DFT results

According to DFT-r2SCAN, In4SrLi in Cmcm, orthorhombic has a hyperbolic bandwidth of 0.00 eV, a CIE 1976 a,b chroma of 2, a CIELAB L* of 89, a red–green coordinate a* of 1, a b* component in CIE L*a*b* color space of 2 and a minimum ħω_p over polarizations of 3.80 eV.
At the DFT-r2SCAN level, SrCa2PN in Cc shows a static εr of 24.